Simulation summary

When intermetallic BaAgZn2 in R-3m, no. 166 is calculated with PBEsol, the mean density of states in a window of roughly ±0.2 eV centred on E_F is 0.664 states/eV per atom, the mean Fermi speed is 5.175 10⁵ m/s, the G_H is 14.52 GPa, the Hill-averaged Young's modulus is 39.29 GPa, the elastic stiffness c11 is 93.12 GPa and the elastic stiffness c12 is 45.05 GPa.
We ran HSE06 on AuSeH in P-1, no. 2 and found that its mean density of states in a window of roughly ±0.2 eV centred on E_F is 0.033 states/eV per atom.
When intermetallic Rh3Ir in Pm-3m, no. 221 (+1.5% [001] uniaxial strain) is calculated with HSE06, the mean density of states in a window of roughly ±0.2 eV centred on E_F is 0.890 states/eV per atom, the mean Fermi speed is 6.469 10⁵ m/s, the E_strained − E_unstrained is 3.796 meV/atom and the stress along the uniaxial loading direction (positive for tension) is 5.932 GPa.
When intermetallic Ti3Nb3Ir2 in Pmm2, no. 25 is calculated with optB88-vdW, the mean density of states in a window of roughly ±0.2 eV centred on E_F is 0.899 states/eV per atom.
When intermetallic AuCd5 in P-62m, no. 189 is calculated with HISS+SOC, the mean density of states in a window of roughly ±0.2 eV centred on E_F is 0.166 states/eV per atom.
When Ga3NPSb in P3m1, no. 156 (under 2 GPa pressure) is calculated with HSE06, the mean density of states in a window of roughly ±0.2 eV centred on E_F is 0.078 states/eV per atom.
When intermetallic SrPdZn2In in Imm2, no. 44 is calculated with HSEsol, the mean density of states in a window of roughly ±0.2 eV centred on E_F is 0.467 states/eV per atom.
When Ta4N2PAs in P-6m2, no. 187 (keeping the V4N2PAs lattice) is calculated with PBEsol, the mean density of states in a window of roughly ±0.2 eV centred on E_F is 0.446 states/eV per atom.
When delta-WN ([0001]–[1-100] shear strain: +2.25%) is calculated with mBEEF, the mean density of states in a window of roughly ±0.2 eV centred on E_F is 0.482 states/eV per atom, the mean Fermi speed is 7.426 10⁵ m/s, the E_strained − E_unstrained is 2.032 meV/atom and the shear component of the stress tensor is 2.854 GPa.
When the iridium nickel silicide IrNiSi4 in P4/mmm, no. 123 is calculated with OFR2, the mean density of states in a window of roughly ±0.2 eV centred on E_F is 0.187 states/eV per atom.
We ran MN12-SX on TaVSi2Sb2 in P4mm, no. 99 and found that its mean density of states in a window of roughly ±0.2 eV centred on E_F is 0.102 states/eV per atom.
When BaSbAs in Amm2, no. 38 is calculated with HSE06 (remark: doubtful), the mean density of states in a window of roughly ±0.2 eV centred on E_F is 0.239 states/eV per atom.
We ran PBEsol on Mo6Ge2P in P-62m, no. 189 and found that its mean density of states in a window of roughly ±0.2 eV centred on E_F is 0.810 states/eV per atom.
We ran PBEsol on the yttrium tantalum nitride YTaN2 in P6_3/mmc, no. 194 and found that its mean density of states in a window of roughly ±0.2 eV centred on E_F is 0.042 states/eV per atom, its G_H is 175.5 GPa, its Hill-averaged Young's modulus is 431.0 GPa, its elastic stiffness c11 is 481.2 GPa, its elastic stiffness c12 is 147.2 GPa and its elastic stiffness c13 is 150.6 GPa.
We ran LDA on intermetallic TaNb3Ni2 in Amm2, no. 38 ((100) biaxial strain, ε = -2.4%) and found that its mean density of states in a window of roughly ±0.2 eV centred on E_F is 0.847 states/eV per atom.
When the lanthanum iridium antimonide LaIrSb in I4_1md, no. 109 is calculated with PBEsol, the mean density of states in a window of roughly ±0.2 eV centred on E_F is 0.474 states/eV per atom, the G_H is 32.81 GPa, the Hill-averaged Young's modulus is 89.58 GPa, the elastic stiffness c11 is 141.3 GPa, the elastic stiffness c12 is 85.80 GPa and the elastic stiffness c13 is 92.69 GPa.
When intermetallic NbIrZn in P-6m2, no. 187 is calculated with GAM, the mean density of states in a window of roughly ±0.2 eV centred on E_F is 0.735 states/eV per atom, the mean Fermi speed is 4.295 10⁵ m/s, the polarization-averaged intraband plasma energy is 5.316 eV, the ω_p (basal plane) is 4.999 eV, the unscreened plasma frequency along c is 5.899 eV and the orientation-averaged ρλ product is 9.102 10⁻¹⁶ Ω m².
We ran LAK on the titanium vanadium carbide Ti2V2C3 in I4/mmm, no. 139 and found that its mean density of states in a window of roughly ±0.2 eV centred on E_F is 0.580 states/eV per atom.
When BaIn2Ga2 in I4/mmm (+3.6% biaxial strain in the (110) plane) is calculated with HSE06, the mean density of states in a window of roughly ±0.2 eV centred on E_F is 0.240 states/eV per atom, the E_strained − E_unstrained is 17.93 meV/atom and the average in-plane stress (tensile positive) is 2.876 GPa.
When the magnesium lanthanum yttrium nitride MgLa2YN in P4/mmm, no. 123 is calculated with HSE06, the mean density of states in a window of roughly ±0.2 eV centred on E_F is 0.929 states/eV per atom, the G_H is 26.97 GPa, the Hill-averaged Young's modulus is 67.89 GPa, the elastic stiffness c11 is 110.8 GPa, the elastic stiffness c12 is 37.95 GPa and the elastic stiffness c13 is 36.21 GPa.
We ran r2SCAN+D3(BJ) on Hf3SSe4Te in P3m1 (+1% uniaxial strain along [11-20], other dimensions held) and found that its mean density of states in a window of roughly ±0.2 eV centred on E_F is 0.141 states/eV per atom, its E_strained − E_unstrained is 0.961 meV/atom and its stress along the uniaxial loading direction (positive for tension) is 1.178 GPa.
When Ta2AlC MAX phase in P63/mmc (+1.2% biaxial strain in the (10-10) plane) is calculated with PBEsol, the mean density of states in a window of roughly ±0.2 eV centred on E_F is 0.346 states/eV per atom, the E_strained − E_unstrained is 5.162 meV/atom and the average in-plane stress (tensile positive) is 4.534 GPa.
When the scandium arsenide Sc3As2 in R-3m, no. 166 is calculated with HSE06, the mean density of states in a window of roughly ±0.2 eV centred on E_F is 0.601 states/eV per atom, the G_H is 28.78 GPa, the Hill-averaged Young's modulus is 76.10 GPa, the elastic stiffness c11 is 129.9 GPa, the elastic stiffness c12 is 38.89 GPa and the elastic stiffness c13 is 42.37 GPa.
We ran PBEsol on intermetallic TiHfNbIr in F-43m, no. 216 and found that its mean density of states in a window of roughly ±0.2 eV centred on E_F is 1.075 states/eV per atom, its mean Fermi speed is 3.806 10⁵ m/s, its G_H is 67.03 GPa, its Hill-averaged Young's modulus is 180.1 GPa, its elastic stiffness c11 is 290.8 GPa and its elastic stiffness c12 is 142.7 GPa.